Calculated properties

[r2SCAN+rVV10] shorted MIM capacitor with a wurtzite Al0.67Sc0.33N(0001) dielectric and V(001) electrodes, 8 cation planes thick, ordered alloy with zigzag chains of the rarer cation, bcc V strained to fit the film, single domain, at the interface that the polarization points away from (remark: not checked against measurements; the electrode is strained by up to 5.4%; an interface reacted): surface density of contacts between the film's Sc and the electrode's V = 14.5 per nm², closest Sc(film)···V(electrode) contact = 2.71 Å, mean interfacial bond length between film Sc and electrode V = 3.11 Å